ScFeAl (Amm2) (element: Fe) was studied in r2SCAN, calibrated, where its Mössbauer isomer shift (IS) of iron-57 equals -0.01 mm/s.